Calculated properties

Calculations on K2PbIn2O6 (C2/m) with r2SCAN yield a CBM effective mass of 0.41 m_e.
With r²SCAN+rVV10, we obtain for C10H8CoN6O4S2 (P-1, No. 2) a CBM effective mass of 2.20 m_e.
Calculations on LiTaO3 (R-3c) with r2SCAN yield a CBM effective mass of 0.68 m_e.
With r2SCAN, we obtain for Fr2AgIrF6 (Fm-3m, No. 225) a CBM effective mass of 0.82 m_e.